otherwise H-passivated Si(001)-(2×1) surface, band of the symmetric Si-H stretch of SiH3 bonded to Ge (one mode per cell) at the reacting site after the step SiH3Cl(g) → SiH3* + Cl* (at neighbouring atoms of two dimers in one row (bare Ge and bare Ge)), 2.4 nm² cell
functional: r2SCAN+rVV10
remark: not checked against measurements; this method's intensities are noisy on Si and Ge, and weak ones by twofold or more; the product may have lower forms
infrared intensity (per cell, field normal to the surface): 18 km/mol

amorphous SiO2 with 4.1 OH per nm², band of the N-C stretch of CH2 bonded to C and N (mixed with the N-C stretch of CH3 bonded to N; skeletal bend at Hf bonded to three N and O; one mode per cell) at the reacting site before the step O-H* + O-Hf(NEtMe)3* → (O)2Hf(NEtMe)2* + HNEtMe (earlier: Hf(NEtMe)4 binds at O-H and loses NEtMe as HNEtMe), 1.5 nm² cell
functional: rev-vdW-DF2
remark: not checked against measurements; one small patch, and a learned potential made the glass
infrared intensity (per cell, field normal to the surface): 9.8 km/mol

β-Si3N4(0001) with 6.0 NH2 and 6.0 NH per nm², band of the umbrella of CH3 bonded to Si (3 modes per cell) at the reacting site after the step N-H* + SiMe3Cl → N-SiMe3* + HCl, 1.5 nm² cell
functional: PBEsol
remark: not checked against measurements; the product may have lower forms
infrared intensity (per cell, field normal to the surface): 16 km/mol